RhCu<sub>4</sub>Al<sub>5</sub> (P4/m, tetragonal) by PET-MAD-S 1.6 (machine-learned potential) -> lowest optical phonon frequency at Γ (imaginary shown as negative) 99.01 cm⁻¹
HfTiMoNi (P4mm, tetragonal) by PBEsol -> lowest optical phonon frequency at Γ (imaginary shown as negative) 95.61 cm⁻¹
Ta<sub>2</sub>NiGe (P2<sub>1</sub>/m, monoclinic) by PET-OMat-S (machine-learned potential) -> lowest optical phonon frequency at Γ (imaginary shown as negative) 65.95 cm⁻¹
CuIn<sub>5</sub> (I4/mcm, tetragonal) by PBEsol -> lowest optical phonon frequency at Γ (imaginary shown as negative) 36.68 cm⁻¹
YFeAl<sub>4</sub> (Pmma, orthorhombic) by PET-OMat-S (machine-learned potential) -> lowest optical phonon frequency at Γ (imaginary shown as negative) 95.75 cm⁻¹
In<sub>2</sub>AlNAs<sub>2</sub> (I-4m2, tetragonal) by PBEsol -> lowest optical phonon frequency at Γ (imaginary shown as negative) 59.67 cm⁻¹
SrInAlGe<sub>2</sub> (P3m1, trigonal) by PET-MAD-S 1.6 (machine-learned potential) -> lowest optical phonon frequency at Γ (imaginary shown as negative) 76.48 cm⁻¹
SrCa<sub>2</sub>Pd<sub>2</sub> (P4/mbm, tetragonal) by MACE-MPA-0 (machine-learned potential) -> lowest optical phonon frequency at Γ (imaginary shown as negative) 50.32 cm⁻¹
La<sub>2</sub>PtGa (P2<sub>1</sub>/m, monoclinic) by MACE-MPA-0 (machine-learned potential) -> lowest optical phonon frequency at Γ (imaginary shown as negative) 41.35 cm⁻¹
Zr<sub>2</sub>Rh<sub>2</sub>Ag (P4/mbm, tetragonal) by SevenNet-l3i5 (machine-learned potential) -> lowest optical phonon frequency at Γ (imaginary shown as negative) 49.47 cm⁻¹
AuSnBi (F-43m, cubic) by PBEsol -> lowest optical phonon frequency at Γ (imaginary shown as negative) 87.76 cm⁻¹
Hf<sub>2</sub>Ti<sub>3</sub>Ge<sub>4</sub> (P2<sub>1</sub>/c, monoclinic) by PBEsol -> lowest optical phonon frequency at Γ (imaginary shown as negative) 91.75 cm⁻¹